Simulation summary

- amorphous SiBCN with 8% H (modelled as Si28B24N54C8H10), reaction Si-C + CH3OH → Si-OCH3 + H-C of one molecule with one Si-C bond, at one 1.81 Å bond picked as typical, with the attacked Si bonded to 2 N and 2 C, and the leaving C to 2 B and 2 Si at angles of 81°, 104° and 132° to the bond: rev-vdW-DF2 on r2SCAN+rVV10 geometries (remark: not checked against measurements; the glass is a bond-switching model; this glass's gap and easiest reactions may be those of defects) energy of the molecule beside the bond before it reacts (relative to the free gas and the empty glass) -0.77 eV
- InGaZnO4 (amorphous), reaction In-O + H2S → In-SH + H-O of one molecule with one In-O bond, for one 2.09 Å bond chosen for a low-energy transition state, attacked In bonded to 5 O, leaving O bonded to 1 Zn and 2 In at 93° and 132° to that bond: PBE0-D3(BJ) on r2SCAN+rVV10 geometries (remark: not checked against measurements; a learned potential made the glass; other bonds change too; the search is unsure in glasses with a metal; includes a lasting rearrangement of the glass) energy of the molecule beside the bond before it reacts (relative to the free gas and the empty glass) 1.00 eV
- GeSe (amorphous), reaction Ge-Se + NH3 → Ge-NH2 + H-Se of one molecule with one Ge-Se bond, for one representative 2.4 Å Ge–Se bond, attacked Ge coordinated by 4 Se, leaving Se by 2 Ge, Ge–Se–Ge angle 98°: r2SCAN+rVV10 (remark: not checked against measurements; a learned potential made the glass; other bonds change too) energy of the molecule beside the bond before it reacts (relative to the free gas and the empty glass) 0.18 eV
- amorphous Si52N56H16 (a model of Si-rich SiN:H at 13 at.% H concentration), reaction Si-Si + HCl → Si-Cl + H-Si of one molecule with one Si-Si bond, at a single 2.43 Å bond chosen to give a low transition state, with the attacked Si bonded to 3 N and 1 Si and the departing Si bonded to 1 H, 2 N and 1 Si at 106°, 110° and 117° to the bond: PBE0-D3(BJ) on r2SCAN+rVV10 geometries (remark: not checked against measurements; the glass is a bond-switching model) energy of the molecule beside the bond before it reacts (relative to the free gas and the empty glass) -0.50 eV